Computed values

SiO2(101) (α-cristobalite, single SiOH: 4.9 nm⁻²), surface O atom (bonded to Si, and to Si of the adsorbate; 0.3 Å below the adsorbate-free surface's top heavy atom) beside the adsorbed product of the step O-SiH3* + H2O2 → O-SiH2(OOH)* + H2 (earlier: SiH3(NiPr2) binds at O-H and loses NiPr2 as HNiPr2), adsorption density 0.61 nm⁻² by HSE06 ΔSCF on r²SCAN+rVV10 geometries (remark: its lab check passed, but had no case like this; the product may have lower forms) -> core-level O 1s binding energy (from the vacuum level of the adsorbate-free surface, calibrated to one measured line) 538.01 eV, core-level O 1s binding-energy shift (relative to the substrate's own line) 0.06 eV
amorphous HfO2 with a surface OH density of 6.7 nm⁻², O atom (in C4H10O3P; bonded to H and P; donating an H bond to O) of reacted BuPO3H2 (split into C4H10O3P (on Hf) and H (on O)), adsorption density 0.42 nm⁻² by PBEsol ΔSCF on r²SCAN+rVV10 geometries (remark: its lab check passed, but had no case like this; one small patch, and a learned potential made the glass; other products may be lower) -> core-level O 1s binding energy (from the vacuum level of the adsorbate-free surface, calibrated to one measured line) 536.95 eV, core-level O 1s binding-energy shift (relative to the substrate's own line) 2.43 eV
α-Al2O3 (0001) (hydroxylated, bridging OH: 15.3 nm⁻²), O atom (in C5O5W; bonded to C; 5.6 Å above the adsorbate-free surface's top heavy atom) of the adsorbed product of the step W(CO)6 → W(CO)5* + CO, adsorption density 0.73 nm⁻² by HSE06 ΔSCF on r²SCAN+rVV10 geometries (remark: its lab check passed, but had no case like this; the product may have lower forms) -> core-level O 1s binding energy (from the vacuum level of the adsorbate-free surface, calibrated to one measured line) 536.83 eV, core-level O 1s binding-energy shift (relative to the substrate's own line) 2.67 eV
ZrO2(-111) (monoclinic, hydroxylated, bridging OH at 4.5 nm⁻²), surface O atom (bonded to 2 H and Zr; donating an H bond to O; 0.5 Å above the adsorbate-free surface's top heavy atom) beside reacted 2,2,6,6-tetramethyl-3,5-heptanedione (enol) (split into C11H19O2 (on Zr) and H (on O)), adsorption density 0.56 nm⁻² by PBEsol ΔSCF on r²SCAN+rVV10 geometries (remark: its lab check passed, but had no case like this; other products may be lower) -> core-level O 1s binding energy (from the vacuum level of the adsorbate-free surface, calibrated to one measured line) 538.44 eV, core-level O 1s binding-energy shift (relative to the substrate's own line) 3.61 eV